Computed values

* Sc$_{5}$Fe$_{2}$Au in #140: r²SCAN mean spins by Hirshfeld partitioning (Fe) 2.05 μB